First-principles data

crystal & case & method & remark & result \\
\hline
CH$_2$F$_2$ on clean Ru(0001) & molecularly adsorbed at 0.99 per nm² & r2SCAN+rVV10 & this method missed its lab check & adsorption energy (negative if bound) -0.36 eV \\
Mo(110) surface with a 1/2 ML (2×1) oxygen overlayer in threefold sites & N atom (in C2H6N; bonded to 2 C, and to 2 Mo of the surface) of reacted Ta(NMe2)5 (split into C8H24N4Ta (on Mo and O) and C2H6N (on Mo)), coverage 0.89 × 10¹⁴ cm⁻² & r2SCAN ΔSCF on r2SCAN+rVV10 geometries & not checked against measurements; other products may be lower & core-level N 1s binding-energy shift (relative to N bonded to 2 C and Ta in gaseous Ta(NMe2)5, the mean over its unlike such atoms, after adding the adsorbate-free surface's work function) 0.57 eV; initial-state part of the N 1s shift (relative to N bonded to 2 C and Ta in gaseous Ta(NMe2)5, the mean over its unlike such atoms, after adding the adsorbate-free surface's work function) 2.75 eV; final-state (screening) part of the N 1s shift (relative to N bonded to 2 C and Ta in gaseous Ta(NMe2)5, the mean over its unlike such atoms, after adding the adsorbate-free surface's work function) -2.18 eV \\
Si$_{0.5}$Ge$_{0.5}$(100)-(2×1) with the dangling bond of every dimer atom saturated by one H & Si atom (in Cl2Si; bonded to 2 Cl, and to Si and Ge of the surface) of reacted SiCl2 (inserted into a surface Ge-Si bond), coverage 0.82 × 10¹⁴ cm⁻² & r2SCAN+rVV10 & one random arrangement of the alloy; other products may be lower & bond length Si-Cl 2.07 Å; bond length Si-Si (to the surface) 2.34 Å; bond length Si-Ge (to the surface) 2.37 Å; height above the adsorbate-free surface's top heavy atom 1.5 Å \\
C substituting for one Ir atom 4.6 Å beneath the stepped Ir(211) surface & relaxed C position: off-site & rev-vdW-DF2 & this method missed its lab check on pure metals & substitution energy (C taken from gaseous CH4 minus 2 H2, Ir returned to solid Ir) 4.30 eV \\
In/Ta co-doped tetragonal Hf$_{0.5}$Zr$_{0.5}$O$_2$ (P42/nmc) with 3.12% In and 3.12% Ta on the cation sites & stress-free, Hf$_{15}$Zr$_{15}$InTaO$_{64}$ SQS supercell, one configuration & DFT-PBEsol & the same calculation in r2SCAN+rVV10 missed its lab check; the cell is held, and may deform if free & mean static permittivity (at fixed strain) 80.2; lowest principal static permittivity (at fixed strain) 18.9; middle principal static permittivity (at fixed strain) 105.1; highest principal static permittivity (at fixed strain) 116.6 \\
amorphous In-Ga-Zn oxide (In:Ga:Zn = 3:1:2) & O atom (bonded to 2 In and 2 Zn; to 1 In, 1 Ga and 2 Zn without the defect; 3.48 Å from the defect) at interstitial H (charge -1; as a hydroxyl; nearest metals In at 2.6 Å, In at 2.6 Å, Ga at 2.7 Å, Zn at 2.8 Å and In at 3.1 Å) & DFT (r2SCAN) & such values missed their lab check; a learned potential made the glass; it may ionize in a larger cell; metals trap two of the electrons, and in HSE06 such forms are almost never as stable as charge +1 & quadrupole coupling C_Q of ¹⁷O 3.18 MHz; field-gradient asymmetry η 0.40 \\
amorphous Ga2O3 & O atom (bonded to 3 Ga at 1.84 to 2.26 Å), defect-free, quenched sample 4 & HSE06 on r2SCAN geometries & such values missed their lab check; a learned potential made the glass; the sign means little, as η is near 1 & quadrupole coupling C_Q of ¹⁷O -4.76 MHz \\
the gas-phase dissociative ionization e⁻ + HfI(NMe2)2 → Hf(NMe2)2 + I⁺ + 2 e⁻ & - & B2GP-PLYP-D3(BJ)//ωB97X-D3(BJ) & not checked against measurements; includes a large, rough spin-orbit shift & thermochemical threshold energy at 0 K 14.10 eV \\
an isolated pair of neutral Cl and Ge atoms & lowest electronic state found, positive if the Ge end is positive & scalar-relativistic r2SCAN & - & dipole moment (0.5 Å apart) -3.45 D; dipole moment (0.6 Å apart) -0.58 D; dipole moment (0.7 Å apart) -1.39 D; dipole moment (0.8 Å apart) -1.76 D; dipole moment (0.9 Å apart) -2.11 D; dipole moment (1 Å apart) -2.45 D \\
gaseous La(NH2)2⁻ & singlet, anion of: diamidolanthanum & r2SCAN-D4//ωB97X-D3(BJ) & - & electronic energy of the triplet relative to the singlet 0.22 eV \\
GaN (gallium(III) nitride) & aluminum-fluorine pair (Al$_\text{Ga}$–F$_\text{i}$), ground-state structure at each charge state q & hybrid DFT (HSE06) & not checked against measurements & transition level above the valence band top at a hydrostatic volume change of -1.5% (+1/-1) 0.688 eV; transition level above the valence band top at a hydrostatic volume change of +1.5% (+1/-1) 0.743 eV; transition level above the valence band top at -2% biaxial strain in the (001) plane (+1/-1) 0.720 eV; transition level above the valence band top at +2% biaxial strain in the (001) plane (+1/-1) 0.582 eV; transition level above the valence band top at -1% strain under uniaxial stress along [100] in the most favourable orientation (+1/-1) 0.682 eV; transition level above the valence band top at +1% strain under uniaxial stress along [100] in the most favourable orientation (+1/-1) 0.678 eV \\
Si (silicon) & tungsten on a lattice site (WSi), charge 0, spin 1, about Td symmetry, nucleus: W with 4 Si at 2.44 to 2.45 Å, part of the defect and with the most spin & r2SCAN on HSE06 geometries & transition-metal guests' couplings missed their lab check; the orbital term is left out, and may be large; the isotropic part lacks core polarization; in a test radical the isotropic part was over 25% off the all-electron value & axial ¹⁸³W hyperfine coupling b (A∥ = a + 2b) 0.00 MHz \\